Calculated properties

Compound & Symmetry & Case & Functional & Remark & Result \\
\hline
Ta-substituted beta-Ga$_{2}$O$_{3}$ (C2/m, Ga-site fraction 2.5%, dopant concentration 9.5×10²⁰ cm⁻³) & - & neutral dopants periodically arranged on sites with 6-fold oxygen coordination, undoped lattice constants from r2SCAN, SOC omitted & TASK on r²SCAN geometries & not checked against measurements & Ta-projected weight of the conduction-band edge 3.5 %; CB edge exchange splitting (minority spin minus majority spin) -0.011 eV \\
amorphous MoO3 with 4.1 OH per nm² (a model of molybdenum's native oxide) & - & reaction [C6H6N]* + MoCl5 → Cl* + [C6H6N]MoCl4 at a full inhibitor layer of aniline (bound by aniline + OH* → C6H6N* + H2O; 2.7 per nm²), less one molecule per cell,, 1.46 nm² cell, gas at 10 Pa & transition-state theory on r²SCAN+rVV10 & not checked against measurements; a structure isn't fully relaxed; an inhibitor lifts off the surface, over an unknown barrier; from a constrained structure, not a true saddle; its electronic state is in doubt; one patch of a glass that a learned potential made; with estimated vibrations & activation energy of the reaction from the adsorbed state, from the local Arrhenius slope at 400 °C 1.06 eV; base-10 logarithm of the Arrhenius A factor for reaction from the adsorbed precursor state in s⁻¹ at 400 °C 13.2; log10 k$_{fwd}$ (k$_{fwd}$ in s⁻¹, adsorbed reactant) at 400 °C 5.3; log10 of the reaction probability per surface collision at 400 °C -0.1 \\
sinoite (Si$_{2}$N$_{2}$O) & - & oxygen divacancy, charge +1, spin 1/2, about Cs symmetry, nucleus: Si with 1 O at 1.63 Å and 3 N at 1.71 to 1.76 Å, 2.94 Å from the atom with the most spin, mean of 2 alike & HSE06 & this charge is never the stable one; the isotropic part lacks core polarization & ²⁹Si isotropic hyperfine coupling constant -4.75 MHz; A$_{dip}$(²⁹Si) (A∥ = A$_{iso}$ + 2A_dip) -0.62 MHz \\
a-InGaZnO (In:Ga:Zn = 2:3:1) & - & Ga atom (bonded to 4 O at 1.80 to 1.90 Å) (the lower in coupling of 2 such), pristine, quenched model 1 & r2SCAN & such values missed their lab check; a learned potential made the glass & ⁷¹Ga quadrupole coupling C_Q (eQV_zz/h) -19.4 MHz; asymmetry η$_{Q}$ of the quadrupole coupling tensor 0.55 \\
a-InGaZnO (In:Ga:Zn = 1:3:2) & - & Ga atom (neighbours O at 1.82, 1.82 and 1.83 Å; nearest metal Zn at 2.84 Å; 1.92 Å from the defect) with the most spin in its sphere at an O vacancy (charge +1; the missing O was bonded to 2 Ga and 1 Zn; nearest metals Ga at 1.8 Å, Ga at 1.9 Å, Zn at 2.7 Å, Ga at 3.5 Å and Zn at 3.6 Å) & r2SCAN & not checked against measurements; a learned potential made the glass; this method's Ga and In couplings were 30 to 70% too small in two measured radicals; the isotropic part lacks core polarization; this form is never the stable one in HSE06 & isotropic component of the ⁶⁹Ga hyperfine coupling tensor 948 MHz; smallest-magnitude principal value of the ⁶⁹Ga hyperfine tensor 892 MHz; ⁶⁹Ga hyperfine principal value (intermediate in magnitude) 897 MHz; largest-magnitude principal component of the gallium-69 hyperfine interaction 1055 MHz \\
conversion of the SiHOC(CH$_{3}$)(CHC(CH$_{3}$)(O)) adsorbate to acetylacetonate and SiH adspecies at the Si-terminated (011) surface of the MnP-type phase of RhSi (unit cell with b < a < c) & - & acac: acetylacetonate & harmonic transition-state theory on rev-vdW-DF2 & this method missed its lab check on barriers & log10 of the rate constant of the forward reaction in s⁻¹ at 200 °C -0.2; log10 of the rate constant of the forward reaction in s⁻¹ at 300 °C 2.4; log10 of the rate constant of the forward reaction in s⁻¹ at 400 °C 4.2; common logarithm of the rate constant of the back reaction in s⁻¹ per site, at 300 °C and unit coverages 10.4 \\
gas-phase dissociative ionization e⁻ + nHexNH2 → CH3CH2CH2CH2CH2CHNH2⁺ + H + 2 e⁻ & - & parent molecule: hexylamine & PBE0-D3(BJ)//ωB97X-D3(BJ) & - & thermodynamic energy threshold E$_{thr}$ at 0 K 9.23 eV \\
bilayer of α-In2Se3 (fourfold side down) on α-In2Se3 (fourfold side up) in AcBbA AbBcA stacking & - & layers pressed together at 1 GPa, registry given from bottom to top, anions as capital letters & rev-vdW-DF2 & not checked against measurements; a layer's own planes slip at some shifts, so it may keep its form only by symmetry; sensitive to the choice of valence shells & energy (enthalpy) relative to AcBbA BcCaB stacking 161.77 meV per unit cell; vertical distance between the nearest atomic planes of adjacent layers 3.614 angstrom \\
interstitial H near the interface of Al2O3 on As-terminated In0.5Ga0.5As(001) & - & defect 1.2 Å deep in In$_{0.5}$Ga$_{0.5}$As from its bottom As-terminated (001) face (interface 2, with Al$_{2}$O$_{3}$), +1 state bonded to 1 As, -1 state to 1 As & HSE06 & one site in one model; a metastable level; includes a wider rearrangement of the stack; this method missed its lab check & thermodynamic charge-state transition energy (0/-1) from the valence band top of In$_{0.5}$Ga$_{0.5}$As 0.28 eV; CTL (0/-1) depth below the In$_{0.5}$Ga$_{0.5}$As CBM 0.24 eV; (0/-1) charge transition level above the VBM of amorphous Al$_{2}$O$_{3}$ 3.86 eV; trap level (0/-1) below E$_{C}$ of a-Al$_{2}$O$_{3}$ 1.58 eV \\
2H-MoS2 & P63/mmc & Au on Mo's site & HSE06 & a charge may not be stable; a lower state may be missing & minimum stable charge q$_{min}$ -2 e \\
one Zn dopant at a first-layer Mo lattice site of the Mo(111) slab & - & - & BEEF-vdW on rescaled rev-vdW-DF2 geometries & the same calculation in rev-vdW-DF2 missed its lab check on pure metals & substitution energy E$_{sub}$ (Zn on the Mo site, elemental solid reference states) -0.84 eV; solute segregation energy (zero at the corresponding site 5.2 Å deep, negative where this site is more stable) -1.78 eV \\
the gas-phase reaction GeCl3(NHMe) → GeCl3 + NHMe & - & - & a collision-limit estimate on PBE0-D3(BJ) & not checked against measurements & log10 of an upper bound on the high-pressure rate constant in s⁻¹ at 200 °C -15.0; log10 of an upper bound on the high-pressure rate constant in s⁻¹ at 300 °C -9.1; log10 of an upper bound on the high-pressure rate constant in s⁻¹ at 400 °C -4.9 \\
InGaZnO$_{4}$ (amorphous, low density, 5.53 g/cm³) & - & Zn atom (bonded to 4 O; 3.84 Å from the defect) at an O vacancy (charge +2; the missing O was bonded to 1 In and 3 Zn; nearest metals Zn at 2.1 Å, In at 2.2 Å, Zn at 2.7 Å, Zn at 2.8 Å and Ga at 3.3 Å) & HSE06 on r²SCAN geometries & such values missed their lab check; a learned potential made the glass & ⁶⁷Zn quadrupolar coupling constant C_Q -16.6 MHz \\
GaAs & - & vanadium on the Ga site, neutral defect with 2 unpaired electrons & PBEsol & from a small supercell, whose images affect the defect strongly & isotropic on-site force constant of V 11.9 eV/Å² \\
the gas-phase dissociation Ir(hfac)(C2H4) → Ir(hfac) + C2H4 & - & hfac: hexafluoroacetylacetonato & ωB97M-V//ωB97X-D3(BJ) & not checked against measurements & ΔE$_{diss}$(0 K) 2.46 eV \\
the gas-phase reaction Ti(NMe2)3(OEt) → Ti(NMe2)2(OEt) + NMe2 & - & - & r²SCAN-D4//PBE0-D3(BJ) & not checked against measurements & ΔH$_{diss}$(298 K) of the bond 318.8 kJ mol⁻¹ \\